With r2SCAN + SOC, we obtain for RbMo(SO4)2 [P-3] a spin magnetization of 0.20 T.
With r²SCAN, we obtain for CdTiTeO6 [P-31c] a conduction-band effective mass parallel to the ab plane of 0.63 m0 and a c-axis electron effective mass of 7.9 m0.